Calculations on ZrFe₆Ge₆ [P6/mmm, No. 191] with r²SCAN yield a density of 7.92 g/cm³, an energy above competing phases of -15 meV/atom, a cohesive energy of 4.59 eV/atom and a states at Fermi level of 0.19 per eV per atom.